First-principles data

Nb6O3Si2C (C2)
functional: PBE
remark: doubtful: it includes the strain energy of another functional's geometry
energy of mixing ΔE_mix (reference states: Nb2OC and Nb2OSi, both in space group Imm2): 92.42 meV/atom